Computed values

crystal; symmetry; system; method; remark; result
Co2Pd; P-62m; -; PBEsol; -; "DOS near EF (about ±0.2 eV) 0.863 states/eV per atom; near-EF spin polarization -69.69 %; max. atomic spin moment ms 1.819 μB"
MgSc2Au4In; -; (11-20)-oriented film, approximately 12 Å thick, {110} in cubic notation, with aluminum replacing the outermost indium; optB88-vdW; -; DOS near EF (about ±0.2 eV) 0.540 states/eV per atom
YRh2GaSi; P4/nmm, #129; (100) slab, slab thickness = 6.1 Å; PBEsol; -; DOS near EF (about ±0.2 eV) 0.459 states/eV per atom
La5Ag4; C2/m, #12; (010) slab, slab thickness = 4.0 Å; HSE06; -; DOS near EF (about ±0.2 eV) 1.031 states/eV per atom
PtAgBi2; P-3m1; -; WC; -; "DOS near EF (about ±0.2 eV) 0.364 states/eV per atom; mean magnitude of the group velocity on the Fermi surface 7.464 10⁵ m/s"
Cu2SnTe3; Imm2, #44; (010) slab, slab thickness = 19.3 Å; r2SCAN; -; DOS near EF (about ±0.2 eV) 0.078 states/eV per atom
TiCo5; Cmmm, #65; (100) slab, slab thickness = 3.5 Å; PBEsol; doubtful; "DOS near EF (about ±0.2 eV) 1.222 states/eV per atom; near-EF spin polarization -55.94 %; max. atomic spin moment ms 1.543 μB"
Ti6O; Cmmm, #65; (010) slab, slab thickness = 12.2 Å; v2-sregTM; -; DOS near EF (about ±0.2 eV) 1.078 states/eV per atom